First-principles data

At the r2SCAN+U level, V2Si4O13 in C2 (element: Li) shows a calculated bandgap of the Li-filled structure of 1.32 eV.
According to r2SCAN+U, VNa2Si2O7 in C2/c (element: Li) has a calculated bandgap of the Li-filled structure of 1.64 eV.
At the r2SCAN+U level, Fe2W3O12 in Pbcn (element: Li) shows a calculated bandgap of the Li-filled structure of 2.81 eV.